Simulation summary

At the GGA-PBEsol level, neutral V_O (site 2 of 2) in ordered Ga0.5Al1.5O3 [R3] (supercell size: 40 atoms, reference: pure elements) shows an E_f of 6.7 eV.

At the PET-OMat-S+D3(BJ) (machine-learned potential) level, SnGeSiN4 [Pm] shows a bulk modulus K of 130 GPa.

At the PBE+D4 level, ordered CsI0.5Br0.5 [P4/mmm] shows a ΘD (elastic) of 99.75 K.

According to r²SCAN, neutral V_Si (site 3 of 7) in Si7CGe6 [R3m] (42-atom host supercell) has a N(E) within ~0.4 eV of EF of 0.209 states/eV per atom.

At the GGA-PBEsol level, MnP2O6 (manganese(II) metaphosphate) [P-31m] shows a ΔEf of -2.0 eV per atom.

At the GGA-PBE level, the (010) surface of TaNb5P6 [Imm2] (10.0 Å film) shows a surface energy γ of 2.6 J/m2.

At the GGA-PBE level, Na8Li4Mn2BrCl15 [P-4m2] shows a lattice constant a of 7.882 Å and a lattice parameter c of 11.08 Å.

According to LDA, As_Se (site 2 of 3) in ordered CdSe0.75Te0.25 [Cm] (site fraction 1/12) (remark: doubtful) has a cell spin magnetic moment of 0.462 μ_B and a largest single-site spin moment (m_max) of 0.157 μ_B.